bare monoclinic HfO2(001), C atom (in C6H15O3Si; bonded to 2 H, O and C; C-O 1.49 Å, C-C 1.50 Å) of reacted Si(OEt)4 (split into C6H15O3Si (on Hf and O) and C2H5O (on Hf)), coverage 0.95 per nm² / HSE06 ΔSCF on r2SCAN+rVV10 geometries (remark: not checked against measurements; the surface is metastable, as it has a lower form; other products may be lower) / ΔE_B C 1s (ref. C bonded to 2 H, O and C in gaseous TEOS) 0.98 eV
hydroxyl-terminated α-Al₂O₃(0001) at a bridging OH coverage of 15.3 nm⁻², C atom (in a molecule with no bond to the surface; bonded to N and 3 C; one of 2 alike) of intact adsorbed Mo(NtBu)2(NMe2)2, coverage 0.73 × 10¹⁴ cm⁻² / r2SCAN ΔSCF on r2SCAN+rVV10 geometries (remark: not checked against measurements) / core-level C 1s binding-energy shift (relative to C bonded to N and 3 C in gaseous Mo(NtBu)2(NMe2)2) -0.63 eV / initial-state part of the C 1s shift (relative to C bonded to N and 3 C in gaseous Mo(NtBu)2(NMe2)2) 0.02 eV / final-state (screening) part of the C 1s shift (relative to C bonded to N and 3 C in gaseous Mo(NtBu)2(NMe2)2) -0.65 eV
clean Ru(0001) surface, C atom (bonded to N and 3 C; C-N 1.47 Å, C-C 1.53 Å) of intact adsorbed Mo(NtBu)2(NMe2)2, coverage 0.63 × 10¹⁴ cm⁻² / PBEsol ΔSCF on r2SCAN+rVV10 geometries (remark: not checked against measurements; partly dissociated, with a bond stretched by over 18%) / core-level C 1s binding-energy shift (relative to C bonded to N and 3 C in gaseous Mo(NtBu)2(NMe2)2, after adding the adsorbate-free surface's work function) 0.12 eV
(101) surface of α-cristobalite SiO₂ with a single-silanol density of 4.9 nm⁻², C atom (in C10H28GeO2SbSi2; bonded to 3 H and C; one of 2 alike) of the adsorbed product of the step O-Ge(OEt)3* + Sb(SiMe3)3 → O-Ge(OEt)2(Sb(SiMe3)2)* + SiMe3(OEt) (earlier: Ge(OEt)4 binds at O-H and loses OEt as EtOH), coverage 0.61 × 10¹⁴ cm⁻² / PBEsol ΔSCF on r2SCAN+rVV10 geometries (remark: not checked against measurements; the product may have lower forms; less sure, as electrons probably drifted into a level that the hole pulls down) / core-level C 1s binding-energy shift (relative to C bonded to 3 H and C in gaseous Ge(OEt)4) -0.12 eV